{"compound": "clean (110)-oriented NiAl surface", "system": "C atom (bonded to 3 H and Si; one of 2 alike) of intact adsorbed SiMe2(NMe2)2, adsorbate coverage of 1.08 per nm²", "method": "r2SCAN on r2SCAN+rVV10 geometries", "ground-state Bader charge of C [e]": -0.80, "full span of initial-state C 1s XPS shifts within the set of like atoms (highest − lowest) [eV]": 0.34}
{"compound": "(2×2)-O_fcc/Ir(111) at θ_O = 0.25", "system": "C atom (in C4H10AlO; bonded to 3 H and C; C-C 1.52 Å) of reacted AlMe2(OiPr) (split into C4H10AlO (on Ir and O) and CH3 (on O)), adsorbate coverage of 0.98 per nm²", "method": "r2SCAN on r2SCAN+rVV10 geometries", "remark": "other products may be lower", "ground-state Bader charge of C [e]": 0.02, "Bader charge on core-ionised C, counting the hole's positive charge [e]": -1.10, "core-hole-induced increase in the adsorbate's Bader electron count (overestimates CT)": 0.35}
{"compound": "gaseous N,N'-dimethylacetamidine (HMe-amd)", "system": "C atom (bonded to 3 H and N; the higher in binding energy of 2 such), free molecule", "method": "r2SCAN on r2SCAN+rVV10 geometries", "ground-state Bader charge of C [e]": 0.42, "Bader charge on core-ionised C, counting the hole's positive charge [e]": -0.76}
{"compound": "clean (100)-oriented TiN surface", "system": "C atom (bonded to 3 H and In; one of 3 alike) of intact adsorbed InMe3, adsorbate coverage of 0.86 per nm²", "method": "r2SCAN on r2SCAN+rVV10 geometries", "ground-state Bader charge of C [e]": -0.41, "full span of initial-state C 1s XPS shifts within the set of like atoms (highest − lowest) [eV]": 0.14}
{"compound": "clean (110)-oriented RuAl surface", "system": "C atom (in C10H8Co; bonded to 2 C and Co, and to 2 Ru of the surface; one of 2 alike) of reacted CoCp2 (split into C10H8Co (on Ru) and 2 × H (on Ru)), adsorbate coverage of 1.00 per nm²", "method": "r2SCAN on r2SCAN+rVV10 geometries", "remark": "other products may be lower", "ground-state Bader charge of C [e]": -0.30, "Bader charge on core-ionised C, counting the hole's positive charge [e]": -1.06, "core-hole-induced increase in the adsorbate's Bader electron count (overestimates CT)": 0.91}
{"compound": "0.25 ML O(hcp)/Ru(0001)-(2×2)", "system": "C atom (bonded to 3 H and N; one of 8 alike) of intact adsorbed Hf(NMe2)4, adsorbate coverage of 0.99 per nm²", "method": "r2SCAN on r2SCAN+rVV10 geometries", "ground-state Bader charge of C [e]": 0.31, "Bader charge on core-ionised C, counting the hole's positive charge [e]": -0.78, "core-hole-induced increase in the adsorbate's Bader electron count (overestimates CT)": 0.45, "full span of initial-state C 1s XPS shifts within the set of like atoms (highest − lowest) [eV]": 0.40}
{"compound": "surface-fluorinated monoclinic HfO2(001) bearing 7.6 bridging fluorine atoms per square nanometer", "system": "C atom (in C3H9Si; bonded to 3 H and Si; C-Si 1.86 Å; one of 2 alike) of reacted SiMe3Cl (split into C3H9Si (on O) and Cl (on Hf)), adsorbate coverage of 0.95 per nm²", "method": "r2SCAN on r2SCAN+rVV10 geometries", "remark": "one of several forms of this termination; the surface is metastable, as it has a lower form; other products may be lower", "ground-state Bader charge of C [e]": -0.80, "Bader charge on core-ionised C, counting the hole's positive charge [e]": -1.42, "core-hole-induced increase in the adsorbate's Bader electron count (overestimates CT)": 0.12}
{"compound": "amorphous SiO2 with a surface OH density of 4.1 nm⁻²", "system": "C atom (in C4H12N, which has no bond to the surface; bonded to N and 3 C) of reacted tBuNH2 (turned into C4H12N (with H from the slab, with no bond to the surface)), adsorbate coverage of 0.69 per nm²", "method": "r2SCAN on r2SCAN+rVV10 geometries", "remark": "one small patch, and a learned potential made the glass; the surface is metastable, as it has a lower form; other products may be lower", "ground-state Bader charge of C [e]": 0.30, "Bader charge on core-ionised C, counting the hole's positive charge [e]": -0.74, "core-hole-induced increase in the adsorbate's Bader electron count (overestimates CT)": 0.08}